Calculated properties

Ru2Al in P-3m1 by DFT (LDA) (remark: not the ground state) -> density of electronic states g(E) within roughly 0.2 eV on either side of the Fermi level 0.856 states/eV per atom, spin polarisation of the electronic states near the Fermi level 0.67 %, largest on-site spin moment 1.104 Bohr magnetons
Zr4CN3 in Cmmm by AM05 -> density of electronic states g(E) within roughly 0.2 eV on either side of the Fermi level 0.295 states/eV per atom
Au3Rh in Pm-3m by hybrid DFT (HSE06) (remark: doubtful) -> density of electronic states g(E) within roughly 0.2 eV on either side of the Fermi level 0.660 states/eV per atom
Zr3Co4Zn in R-3m by DFT (r2SCAN) -> density of electronic states g(E) within roughly 0.2 eV on either side of the Fermi level 0.409 states/eV per atom, spin polarisation of the electronic states near the Fermi level 36.26 %, largest on-site spin moment 1.230 Bohr magnetons
MnCoTe in F-43m, uniaxial strain ε = -1.5% along [111] by TPSS -> density of electronic states g(E) within roughly 0.2 eV on either side of the Fermi level 0.430 states/eV per atom, average v_F 4.543 10⁵ m/s, spin polarisation of the electronic states near the Fermi level 99.89 %, largest on-site spin moment 3.576 Bohr magnetons
Mo3Cu in Cmmm by AM05 -> density of electronic states g(E) within roughly 0.2 eV on either side of the Fermi level 0.590 states/eV per atom, average v_F 6.149 10⁵ m/s
VS2 in R-3m by r2SCAN+rVV10 -> density of electronic states g(E) within roughly 0.2 eV on either side of the Fermi level 0.328 states/eV per atom, average v_F 1.635 10⁵ m/s, spin polarisation of the electronic states near the Fermi level 56.42 %, largest on-site spin moment 1.078 Bohr magnetons
Y2CoPtB in P4/mmm, (110) in-plane biaxial strain of +3% by DFT (PBEsol) -> density of electronic states g(E) within roughly 0.2 eV on either side of the Fermi level 0.700 states/eV per atom, E(ε) − E(0) 20.53 meV per atom, average in-plane normal stress (+ tensile, − compressive) 5.926 GPa
Sr2Ag3Al in Cm, in the Sr2Zn3Al lattice by r2SCAN+SOC -> density of electronic states g(E) within roughly 0.2 eV on either side of the Fermi level 0.563 states/eV per atom
Mg2IrAl3 in R-3m by DFT (PBEsol) -> density of electronic states g(E) within roughly 0.2 eV on either side of the Fermi level 0.349 states/eV per atom, G_VRH 64.28 GPa, VRH Young's modulus 160.4 GPa, C11 172.7 GPa, C12 57.56 GPa, C13 64.96 GPa
SrYAl2 in Amm2, on the lattice of SrCaAl2 by DFT (PBEsol) -> density of electronic states g(E) within roughly 0.2 eV on either side of the Fermi level 0.719 states/eV per atom, average v_F 3.251 10⁵ m/s, direction-averaged Drude plasma frequency 2.833 eV, directionally averaged resistivity–mean free path product 24.00 10⁻¹⁶ Ω m²
ordered Ge0.25Si0.75 in Cc, uniaxial strain ε = +3% along [100] by DFT (r2SCAN) -> density of electronic states g(E) within roughly 0.2 eV on either side of the Fermi level 0.057 states/eV per atom, E(ε) − E(0) 8.509 meV per atom, uniaxial stress (tension positive) 4.744 GPa
alpha-NiS in P63/mmc by DFT (r2SCAN) -> density of electronic states g(E) within roughly 0.2 eV on either side of the Fermi level 0.623 states/eV per atom
WTiGe2 in P-6m2 by r2SCAN+SOC -> density of electronic states g(E) within roughly 0.2 eV on either side of the Fermi level 0.495 states/eV per atom, average v_F 4.115 10⁵ m/s
Ti2Ge in I4/mmm by HISS -> density of electronic states g(E) within roughly 0.2 eV on either side of the Fermi level 0.421 states/eV per atom, average v_F 2.729 10⁵ m/s
MgTiZn in P4/nmm by hybrid DFT (HSE06) -> density of electronic states g(E) within roughly 0.2 eV on either side of the Fermi level 0.491 states/eV per atom
Y2GaGe in Amm2 by hybrid DFT (HSE06) -> density of electronic states g(E) within roughly 0.2 eV on either side of the Fermi level 0.530 states/eV per atom, average v_F 4.117 10⁵ m/s
BaRu2C2 in I4/mmm, in the BaFe2C2 lattice by DFT (PBEsol) -> density of electronic states g(E) within roughly 0.2 eV on either side of the Fermi level 0.670 states/eV per atom
CaIrMnSi2 in I-4m2 by N12 -> density of electronic states g(E) within roughly 0.2 eV on either side of the Fermi level 0.621 states/eV per atom, spin polarisation of the electronic states near the Fermi level -44.99 %, largest on-site spin moment 2.185 Bohr magnetons
La2PdCu3 in Pmm2 by HSE03 -> density of electronic states g(E) within roughly 0.2 eV on either side of the Fermi level 0.589 states/eV per atom
BaPdSn in P63/mmc, in the BaCuSn lattice by DFT (LDA) -> density of electronic states g(E) within roughly 0.2 eV on either side of the Fermi level 0.913 states/eV per atom
TaTiMoS6 in P3m1 by DFT (PBEsol) -> density of electronic states g(E) within roughly 0.2 eV on either side of the Fermi level 0.426 states/eV per atom
TiAlGe in P-62m by DFT (r2SCAN) -> density of electronic states g(E) within roughly 0.2 eV on either side of the Fermi level 0.455 states/eV per atom, spin polarisation of the electronic states near the Fermi level 10.07 %, largest on-site spin moment 0.424 Bohr magnetons
TiNi2Al3 in P-3m1, in the CoNi2Al3 lattice by hybrid DFT (HSE06) -> density of electronic states g(E) within roughly 0.2 eV on either side of the Fermi level 0.371 states/eV per atom